Calculated properties

* NiRh2Zn3 (#164): r²SCAN shear modulus 74 GPa, modulus of elasticity in tension 197 GPa
* NaIn2Ga (#123): GGA-PBEsol shear modulus 15 GPa, modulus of elasticity in tension 40 GPa
* BaLu2O4 (#62): r²SCAN shear modulus 71 GPa, modulus of elasticity in tension 181 GPa
* MgHfF6 (#148): r²SCAN shear modulus 25 GPa, modulus of elasticity in tension 43 GPa
* Mg3Ni2O6 (C2/m): r²SCAN shear modulus 96 GPa, modulus of elasticity in tension 240 GPa
* CsSrP (#129): r²SCAN shear modulus 9 GPa, modulus of elasticity in tension 24 GPa
* AgCd2InSe4 (#8): r2SCAN+rVV10 shear modulus 13 GPa, modulus of elasticity in tension 36 GPa
* CsSbO3 (#148): r2SCAN+rVV10 shear modulus 28 GPa, modulus of elasticity in tension 71 GPa
* KV3O7 (#12): r²SCAN shear modulus 42 GPa, modulus of elasticity in tension 105 GPa
* KGdCuO3 (#12): r2SCAN+U shear modulus 50 GPa, modulus of elasticity in tension 125 GPa
* Ta5Ge3B (P63/mcm): r²SCAN shear modulus 123 GPa, modulus of elasticity in tension 312 GPa
* Li2ZnSiS4 (#82): r2SCAN+rVV10 shear modulus 23 GPa, modulus of elasticity in tension 61 GPa
* NiPd2Te2 (#72): r²SCAN shear modulus 27 GPa, modulus of elasticity in tension 75 GPa
* YO (#166): r2SCAN+rVV10 shear modulus 52 GPa, modulus of elasticity in tension 136 GPa
* TiAs2 (#58): r²SCAN shear modulus 75 GPa, modulus of elasticity in tension 185 GPa
* LaPtSn (#189): r2SCAN+rVV10 shear modulus 50 GPa, modulus of elasticity in tension 129 GPa
* Sr3N2 (#206): r²SCAN shear modulus 24 GPa, modulus of elasticity in tension 62 GPa
* PdPt4 (#87): r²SCAN shear modulus 57 GPa, modulus of elasticity in tension 159 GPa
* Mg2Ag6In (#136): r²SCAN shear modulus 24 GPa, modulus of elasticity in tension 66 GPa
* Y3ZrN4 (R-3m): r²SCAN shear modulus 141 GPa, modulus of elasticity in tension 340 GPa
* Nb5AlSn2 (#140): r²SCAN shear modulus 82 GPa, modulus of elasticity in tension 211 GPa
* ZnAlBS4 (I-4): r²SCAN shear modulus 36 GPa, modulus of elasticity in tension 93 GPa
* Rb3Cd7 (#65): r²SCAN shear modulus 8 GPa, modulus of elasticity in tension 21 GPa
* K4CoMo3O12 (#2): r2SCAN+U shear modulus 13 GPa, modulus of elasticity in tension 35 GPa
* TiCu2P (#141): r²SCAN shear modulus 74 GPa, modulus of elasticity in tension 194 GPa
* Ni5BeB2 (#140): r²SCAN shear modulus 82 GPa, modulus of elasticity in tension 221 GPa
* CaNiP2O7 (#2): r2SCAN+U shear modulus 48 GPa, modulus of elasticity in tension 122 GPa
* ThIr2Ge2 (P4/nmm): r²SCAN shear modulus 70 GPa, modulus of elasticity in tension 187 GPa
* Ag2MnSiS4 (I-4): r²SCAN shear modulus 16 GPa, modulus of elasticity in tension 44 GPa
* HfTaPt6 (#194): GGA-PBEsol shear modulus 119 GPa, modulus of elasticity in tension 312 GPa
* GaSiO3 (#1): r²SCAN shear modulus 24 GPa, modulus of elasticity in tension 59 GPa
* Pr2PdSi3 (#191): r²SCAN shear modulus 66 GPa, modulus of elasticity in tension 163 GPa